Calculated properties

At the r2SCAN+D3(BJ) level, C2H7ClN4O5 (P21/c) (at 6 GPa) shows a minimum optical phonon frequency ω_min at the Γ point (imaginary modes negative) of 69.92 cm⁻¹.